Computed values

## W-site-doped 2H-WSe2 (P63/mmc) with an atomic ratio Re/(W + Re) of 3.12% (5.0×10²⁰ cm⁻³), bulk layered crystal, periodic neutral dopants, undoped r2SCAN+rVV10 lattice, site symmetry mm2, no SOC
LAK on r2SCAN+rVV10 geometries results
remark: not checked against measurements
calculated band gap of the undoped host: 1.201 eV

## clean C54-TiSi2(001), surface Ti atom (bonded to 8 Si, and to Cl of the adsorbate; 0.1 Å above the adsorbate-free surface's top heavy atom; one of 2 alike) beside intact adsorbed WCl5, surface coverage 0.64 nm⁻²
RPBE ΔSCF on r2SCAN+rVV10 geometries results
remark: its lab check passed, but had no case like this; the thin slab distorts; the surface is metastable, as it has a lower form; its calibration, in a metal, may not carry over; at best metastable, as a reacted form is lower
core-level Ti 2p3/2 binding energy (from the Fermi level, calibrated to one measured line): 454.04 eV

## low-density amorphous InGaZnO4 (5.53 g/cm³), O atom (neighbours Zn at 1.96 Å (which has 4 O), Zn at 1.98 Å (4 O), In at 2.06 Å (5 O)), defect-free quenched configuration #5, spectral broadening 1 eV, measured ZnO peak used as the energy calibration standard
r2SCAN with half a core hole results
remark: such values missed their lab check; a learned potential made the glass
onset of the O K-edge absorption (where the cross-section reaches 0.25 Mb): 530.56 eV
centroid of the O K-edge absorption (over 528 to 548 eV): 538.49 eV
peak energy of the O K-edge absorption (1st of 3 peaks): 534.2 eV
peak energy of the O K-edge absorption (2nd of 3 peaks): 535.6 eV
peak energy of the O K-edge absorption (3rd of 3 peaks): 540.8 eV

## Mo(C6H6)2 → SiH4 → H2 thermal ALD cycle for MoSi2 on Si-terminated hex-MoSi2(10-11), doses: 10 Pa for 2 s then 100 Pa for 10 s then 100 Pa for 10 s, with 5 s purges
a mean-field microkinetic model on rev-vdW-DF2 (worse than guessing on published processes) results
remark: this model missed its lab check; the model has no sink for the precursor's carbon, so any that stays limits growth; no growth of MoSi2, with solid SiC favoured; that may be false, as this functional puts deposition too far uphill; not yet steady
net Mo growth per cycle (300 °C): 0.011 atoms/nm²
net Si growth per cycle (300 °C): 0.022 atoms/nm²